Simulation summary

We ran r2SCAN+rVV10 on K3 Sc3 Te8 Zr1 [R-3m] and found that its average Bader volume of K is 22.5 Å3, its average Bader volume of Sc is 11.8 Å3, its average Bader volume of Zr is 15.3 Å3 and its average Bader volume of Te is 47.1 Å3.